Q: What does transition-state theory on HSE06-D3(BJ)//r2SCAN+rVV10 give for the reaction O-H* + HfCl4 → O-HfCl3* + HCl on Cu2O(100) with 5.6 bridging OH per 100 Å² (model for the native oxide on copper) (10 Pa gas pressure, 1.43 nm² cell) (remark: r2SCAN+rVV10 missed its lab check on sticking probabilities; with estimated vibrations)?
A: The log10(net TOF / s⁻¹) at 150 °C, without competing reactions is 2.1, the log10(net TOF / s⁻¹) at 250 °C, without competing reactions is 3.9, the log10(net TOF / s⁻¹) at 350 °C, without competing reactions is 4.1 and the log10(net TOF / s⁻¹) at 450 °C, without competing reactions is 4.0.

Task: estimate the transition-state theory on r2SCAN+rVV10 result for the reaction O-H* + MoF6 → O-MoF5* + HF at a full inhibitor layer of acetic acid (bound by AcOH + OH* → C2H3O2* + H2O; 3.4 per nm²) on non-crystalline SiO2 with 4.1 surface OH groups per square nanometer (10 Pa gas pressure, 1.45 nm² cell) (remark: not checked against measurements; one patch of a glass that a learned potential made; the slab has a lower form; with estimated vibrations).
Answer: log10(net TOF / s⁻¹) at 250 °C, without competing reactions -16.3, log10(net TOF / s⁻¹) at 400 °C, without competing reactions -13.0 and log10(net TOF / s⁻¹) at 550 °C, without competing reactions -10.9

Task: estimate the transition-state theory on optB88-vdW//r2SCAN+rVV10 result for the reaction Hf(OiPr)4 → Hf(OiPr)3* + OiPr* (Hf(OiPr)4 = tetraisopropoxohafnium) at a full inhibitor layer of butanethiol (bound by BuSH → C4H9* + S* + ½ H2; 2.7 per nm²) on clean W(110) surface (10 Pa gas pressure, 1.48 nm² cell) (remark: not checked against measurements; an unconfirmed saddle; its electronic state is in doubt; the inhibitors move aside, over an unknown barrier; the product can fall back, so it assumes a further step that takes 1 s; with estimated vibrations).
Answer: log10(net TOF / s⁻¹) at 150 °C, without competing reactions -2.0, log10(net TOF / s⁻¹) at 250 °C, without competing reactions -5.1 and log10(net TOF / s⁻¹) at 350 °C, without competing reactions -7.3

Q: What does transition-state theory on optB88-vdW//r2SCAN+rVV10 give for the reaction [CH3S]* + HfCp(NMe2)3 → NMe2* + [CH3S]Hf(C5H5)(NMe2)2 (HfCp(NMe2)3 = (cyclopentadienyl)tris(dimethylamido)hafnium) at a full inhibitor layer of methanethiol (bound by MeSH + OH* → CH3S* + H2O; 3.3 per nm²) on non-crystalline HfO2 with 6.7 surface OH groups per square nanometer (10 Pa gas pressure, 1.19 nm² cell) (remark: not checked against measurements; from a constrained structure, not a true saddle; one patch of a glass that a learned potential made; the true top may be higher; with estimated vibrations)?
A: The log10(net TOF / s⁻¹) at 150 °C, without competing reactions is -1.4, the log10(net TOF / s⁻¹) at 250 °C, without competing reactions is -2.5 and the log10(net TOF / s⁻¹) at 350 °C, without competing reactions is -3.2.

Task: estimate the transition-state theory on optB88-vdW//r2SCAN+rVV10 result for the reaction SiMe3(NMe2) → C5H14NSi* + H* (by C-H scission; SiMe3(NMe2) = (dimethylamino)trimethylsilane) on TiC (100), bare (10 Pa gas pressure, 1.21 nm² cell) (remark: r2SCAN+rVV10 missed its lab check on sticking probabilities; the product can fall back, so it assumes a further step that takes 1 s; with estimated vibrations).
Answer: log10(net TOF / s⁻¹) at 150 °C, without competing reactions -15.3, log10(net TOF / s⁻¹) at 250 °C, without competing reactions -15.5, log10(net TOF / s⁻¹) at 350 °C, without competing reactions -15.5 and log10(net TOF / s⁻¹) at 450 °C, without competing reactions -15.6

Q: What does transition-state theory on optB88-vdW//r2SCAN+rVV10 give for the reaction [C4H9S]* + HfCp2Cl2 → Cl* + [C4H9S]Hf(C5H5)2Cl (HfCp2Cl2 = dichlorobis(cyclopentadienyl)hafnium) at a full inhibitor layer of butanethiol (bound by BuSH → C4H9S* + ½ H2; 6.1 per nm²), less one molecule per cell, on clean Cu(111) surface (10 Pa gas pressure, 1.48 nm² cell) (remark: not checked against measurements; an inhibitor lifts off the surface, over an unknown barrier; from a constrained structure, not a true saddle; the final products' energy is unknown; with estimated vibrations)?
A: The log10(net TOF / s⁻¹) at 150 °C, without competing reactions is -31.0, the log10(net TOF / s⁻¹) at 250 °C, without competing reactions is -25.3 and the log10(net TOF / s⁻¹) at 350 °C, without competing reactions is -21.4.

Task: estimate the transition-state theory on ωB97M-V//r2SCAN+rVV10 result for the reaction O-H* + Mo(NtBu)2(NMe2)2 → O-Mo(NtBu)(NHtBu)(NMe2)2* (Mo(NtBu)2(NMe2)2 = bis(tert-butylimido)bis(dimethylamido)molybdenum) on β-Si3N4(0001) with 6.0 × 10¹⁴ cm⁻² OH and 6.0 × 10¹⁴ cm⁻² NH (10 Pa gas pressure, 1.50 nm² cell) (remark: r2SCAN+rVV10 missed its lab check on sticking probabilities; a lower path may exist; the product can fall back, so it assumes a further step that takes 1 s; the slab has a lower form; with estimated vibrations).
Answer: log10(net TOF / s⁻¹) at 150 °C, without competing reactions -3.7, log10(net TOF / s⁻¹) at 250 °C, without competing reactions -6.4, log10(net TOF / s⁻¹) at 350 °C, without competing reactions -8.2 and log10(net TOF / s⁻¹) at 450 °C, without competing reactions -9.5

Task: estimate the transition-state theory on rev-vdW-DF2//r2SCAN+rVV10 result for the reaction [C2H3O2]* + MoO2Cl2 → Cl* + [C2H3O2]MoO2Cl* at a full inhibitor layer of acetic acid (bound by AcOH → C2H3O2* + ½ H2; 7.6 per nm²), less one molecule per cell, on bare Ru(0001) (1.57 nm² cell, gas at 10 Pa) (remark: not checked against measurements; from a constrained structure, not a true saddle; the adsorbed precursor is ionized, so this holds only at about one per cell; the product can fall back, so it assumes a further step that takes 1 s; the top may be a constrained point on the way into the layer; with estimated vibrations).
Answer: log10(net TOF / s⁻¹) at 250 °C, without competing reactions -8.5, log10(net TOF / s⁻¹) at 400 °C, without competing reactions -9.7 and log10(net TOF / s⁻¹) at 550 °C, without competing reactions -10.3

Task: estimate the transition-state theory on HSE06-D3(BJ)//r2SCAN+rVV10 result for the reaction O-H* + MoCl5 → O-MoCl4* + HCl at a full inhibitor layer of isopropanol (bound by iPrOH + OH* → C3H7O* + H2O; 3.6 per nm²), less one molecule per cell, on non-crystalline Al2O3 with 7.2 surface OH groups per square nanometer (10 Pa gas pressure, 1.11 nm² cell) (remark: not checked against measurements; one patch of a glass that a learned potential made; the slab has a lower form; with estimated vibrations).
Answer: log10(net TOF / s⁻¹) at 250 °C, without competing reactions -0.2, log10(net TOF / s⁻¹) at 400 °C, without competing reactions -0.7 and log10(net TOF / s⁻¹) at 550 °C, without competing reactions -1.0

Task: estimate the transition-state theory on optB88-vdW//r2SCAN+rVV10 result for the reaction HfCpCl3 → C5H4Cl3Hf* + H* (by C-H scission; HfCpCl3 = trichloro(cyclopentadienyl)hafnium) on clean Mo(110) surface (10 Pa gas pressure, 1.12 nm² cell) (remark: r2SCAN+rVV10 missed its lab check on sticking probabilities; a lower path may exist; assumes that the H is carried off; other bonds change too; the adsorbed molecule has a nearly broken bond; with estimated vibrations).
Answer: log10(net TOF / s⁻¹) at 150 °C, without competing reactions 4.1, log10(net TOF / s⁻¹) at 250 °C, without competing reactions 4.1, log10(net TOF / s⁻¹) at 350 °C, without competing reactions 4.1 and log10(net TOF / s⁻¹) at 450 °C, without competing reactions 4.0

Q: What does transition-state theory on optB88-vdW//r2SCAN+rVV10 give for the reaction Hf(NMe2)4 → C8H23HfN4* + H* (by C-H scission, with the H going to the surface's N; Hf(NMe2)4 = tetrakis(dimethylamido)hafnium) on TiN (100), bare (10 Pa gas pressure, 1.16 nm² cell) (remark: r2SCAN+rVV10 missed its lab check on sticking probabilities; crowded by its periodic images; the product can fall back, so it assumes a further step that takes 1 s; with estimated vibrations)?
A: The log10(net TOF / s⁻¹) at 150 °C, without competing reactions is -14.8, the log10(net TOF / s⁻¹) at 250 °C, without competing reactions is -12.2, the log10(net TOF / s⁻¹) at 350 °C, without competing reactions is -10.5 and the log10(net TOF / s⁻¹) at 450 °C, without competing reactions is -10.0.

Q: What does transition-state theory on ωB97M-V//r2SCAN+rVV10 give for the reaction [C4H12NSi]H* + HfCl4 → [C4H12NSi]HfCl3* + HCl at a full inhibitor layer of bis(dimethylamino)dimethylsilane (bound by SiMe2(NMe2)2 + 2 H* → SiC4H13N* + C2H7N; 2.0 per nm²) on model native oxide of W: a-WO3, 4.1 OH nm⁻² (10 Pa gas pressure, 1.46 nm² cell) (remark: not checked against measurements; a product has no bond to the surface, and might desorb; from a constrained structure, not a true saddle; one patch of a glass that a learned potential made; other bonds change too; the products lie above the transition state; the reference layer relaxed to a lower form; with estimated vibrations)?
A: The log10(net TOF / s⁻¹) at 150 °C, without competing reactions is -5.9, the log10(net TOF / s⁻¹) at 250 °C, without competing reactions is -1.9 and the log10(net TOF / s⁻¹) at 350 °C, without competing reactions is -0.7.

Q: What does transition-state theory on r2SCAN+rVV10 give for the reaction PH2(tBu) → PH2* + tBu* (PH2(tBu) = (tert-butyl)phosphine) on p(2×2) asymmetric-dimer structure of clean Si(100) (10 Pa gas pressure, 1.18 nm² cell) (remark: this method missed its lab check on sticking probabilities; a higher saddle may lie on the way; a lower path may exist; with estimated vibrations)?
A: The log10(net TOF / s⁻¹) at 150 °C, without competing reactions is -5.2, the log10(net TOF / s⁻¹) at 250 °C, without competing reactions is -1.8, the log10(net TOF / s⁻¹) at 350 °C, without competing reactions is 0.5 and the log10(net TOF / s⁻¹) at 450 °C, without competing reactions is 1.0.

Task: estimate the transition-state theory on HSE06-D3(BJ)//r2SCAN+rVV10 result for the reaction N-H* + MoCp2H2 → N-MoH(C5H5)2* + H2 (MoCp2H2 = bis(cyclopentadienyl)dihydridomolybdenum) on AlN(0001), with NH2 on three in four of the top Al atoms and NH3 on the rest (1.00 nm² cell, gas at 10 Pa) (remark: r2SCAN+rVV10 missed its lab check on sticking probabilities; a higher saddle may lie on the way; an upper limit; other bonds change too; the polar slab has an unscreened field; with estimated vibrations).
Answer: log10(net TOF / s⁻¹) at 150 °C, without competing reactions -37.2, log10(net TOF / s⁻¹) at 250 °C, without competing reactions -30.2, log10(net TOF / s⁻¹) at 350 °C, without competing reactions -25.4 and log10(net TOF / s⁻¹) at 450 °C, without competing reactions -21.9

Task: estimate the transition-state theory on ωB97M-V//r2SCAN+rVV10 result for the reaction AcOH → OAc* + H* (by O-H scission; AcOH = acetic acid) on amorphous TiO2 with 4.1 OH per nm² (1.46 nm² cell, gas at 10 Pa) (remark: r2SCAN+rVV10 missed its lab check on sticking probabilities; one patch of a glass that a learned potential made; the product can fall back, so it assumes a further step that takes 1 s; with estimated vibrations).
Answer: log10(net TOF / s⁻¹) at 150 °C, without competing reactions -1.0, log10(net TOF / s⁻¹) at 250 °C, without competing reactions -3.1, log10(net TOF / s⁻¹) at 350 °C, without competing reactions -4.9 and log10(net TOF / s⁻¹) at 450 °C, without competing reactions -6.3